At the r²SCAN on HSE06 geometries level, the (Ti$_\text{Hf}$ + Zr$_\text{Hf}$) complex in HfO$_{2}$ in Pca2$_{1}$ (charge -2, spin 1, about C1 symmetry, nucleus: Hf with 7 O at 2.06 to 2.28 Å, 3.51 Å from the atom with the most spin) (remark: the electron may be partly the host's own) shows a net unpaired spin inside the atomic Voronoi polyhedron of 0.005 electrons.